diiron arsenide (P-62m) was studied in PBE, where its ΔHf equals -0.07 eV per atom. lead(II) fluoride(111) surface (Fm-3m) (13.8 Å film) was studied in LDA, where its calculated band gap equals 4.14 eV. In experiments on bulk PbF2 (CaF2 type, Fm-3m), the band gap is 5.0 eV (approximate). Co on the Ni site (next to 4 Fe, 4 Ni and 4 Pd) in Mn-Fe-Pd-Ni compound MnFe2Pd4Ni5 (Pmm2) (20% Co) was studied in rev-vdW-DF2, where its density of states within about 0.4 eV of the Fermi energy equals 0.870 states/eV per atom, its spin polarization ratio near the Fermi energy equals -41.03 %, its net magnetic moment of the simulation cell (spin only) equals 14.94 Bohr magnetons and its highest spin moment of any atom equals 3.445 Bohr magnetons. Within r2SCAN+SOC, MoCSi (I4mm) is found to have a density of states within about 0.4 eV of the Fermi energy of 0.557 states/eV per atom. Within r2SCAN, In on the Al site (next to 8 Al, 2 Ti and 2 W) in Ti-W-Al compound TiWAl6 (C2/m) (1 in 18) is found to have an a-axis length of 9.260 Å, a cell length b of 3.806 Å, a c-axis lattice parameter of 7.683 Å, an avg. dopant–NN distance (12 neighbors) of 2.844 Å and a relative change in mean atomic volume of 2.069 %. A neutral missing Zr atom in Zr2CuSe4 (zirconium copper selenide) (I4_1/amd) (28-atom cell) was studied in GFN1-xTB (tight binding), where its density of states within about 0.4 eV of the Fermi energy equals 0.406 states/eV per atom. Within r2SCAN+rVV10, the Co-Ag compound Co5Ag2 (C2/m) is found to have a calculated band gap of 0.00 eV. Within PBE, a (100) film of KAlF4 (about 7 Å thick (on the ordered crystal's own axes), with H for the outermost F) is found to have an E_vac − E_VBM of 7.20 eV.